First-principles data

1. HfZr2SSe3Te2 (space group Cm): PET-OMat-S (machine-learned potential) (remark: doubtful: it includes the strain energy of another functional's geometry) energy of mixing ΔE_mix (reference states: Hf3SSe3Te2 and Zr3SSe3Te2, both in space group Cm) -3.461 meV atom⁻¹